compound; case; functional; remark; mean size of the quadrupole coupling C_Q of ¹¹⁵In (over all) [MHz]; mean size of the quadrupole coupling C_Q of ¹¹⁵In (over the 10 bonded to 5 O) [MHz]; mean size of the quadrupole coupling C_Q of ¹¹⁵In (over the 13 bonded to 6 O) [MHz]
a-In–Ga–Zn–O with cation ratio In:Ga:Zn = 2:3:1; 24 In atoms, defect-free, quenched sample 8; r2SCAN; "such values missed their lab check, which had only other elements; a learned potential made the glass"; 202; 226; 188